Simulation summary

ordered Cd0.75Hg0.25Se (space group Pm), -3.6% biaxial strain in the (100) plane | LDA | energy relative to the unstrained cell: 20.30 meV/atom | mean in-plane stress, positive in tension: -3.302 GPa